Calculated properties

bare W(110) vs. a-HfO2 (6.7 OH/nm²), initial uptake of tetrakis(dimethylamido)hafnium after the inhibitor C6H6 (100 Pa; a full layer wherever it stays), under 10 Pa of precursor | transition-state theory on rev-vdW-DF2//r²SCAN+rVV10 (no better than guessing on published processes) (remark: this method missed its lab check on sticking probabilities; first steps on ideal surfaces, not a film's selectivity; one patch of a glass that a learned potential made; this approach missed its lab check on selectivity; uptake on W(110) is rough) | log10(R_W(110)/R_HfO2) for uptake at 150 °C -18.4 | log10(R_W(110)/R_HfO2) for uptake at 250 °C -16.9 | log10(R_W(110)/R_HfO2) for uptake at 350 °C -15.7